{"formula": "Fe3Pd4", "sg": "R3", "xc": "MACE-MPA-0 (machine-learned potential)", "remark": "without LO-TO splitting", "highest Γ-point phonon frequency [cm-1]": 203}
{"formula": "LaRhSiP", "sg": "P4/nmm", "xc": "PET-OMat-S (machine-learned potential)", "remark": "without LO-TO splitting", "highest Γ-point phonon frequency [cm-1]": 485}
{"formula": "HgAlSbSe", "sg": "R3m", "xc": "PBEsol", "remark": "without LO-TO splitting", "highest Γ-point phonon frequency [cm-1]": 342}
{"formula": "In5BSb6", "sg": "C222", "xc": "PET-MAD-S 1.6 (machine-learned potential)", "remark": "without LO-TO splitting", "highest Γ-point phonon frequency [cm-1]": 460}